Simulation summary

Crystal	Space group	Functional	Result	experiment
beryllium telluride	F-43m, No. 216	PBEsol on HSE06 bands + SOC	spherically averaged electron mobility μn (300 K) 376.4 cm² V⁻¹ s⁻¹; average in-plane electron mobility at 300 K (strain plane) 376.4 cm² V⁻¹ s⁻¹; electron mobility perpendicular to the strained plane at 300 K 376.4 cm² V⁻¹ s⁻¹; direction-averaged hole drift mobility at 300 K 508.9 cm² V⁻¹ s⁻¹; mean in-plane hole mobility at 300 K (plane of strain) 508.9 cm² V⁻¹ s⁻¹; hole mobility perpendicular to the strained plane at 300 K 508.9 cm² V⁻¹ s⁻¹	hole mobility = 20 cm²/(V s) (zincblende, 298 K)
titanium silver hydride Ti2AgH2	I4/mmm, No. 139	DFT (LDA)	volume per atom 10.4 Å3/atom	-